## ordered Hg$_{0.8}$Zn$_{0.2}$Se in R3m, #160, (11-20)-oriented surface, slab thickness = 6.4 Å
RPBE results
CBM depth below vacuum: 3.8 eV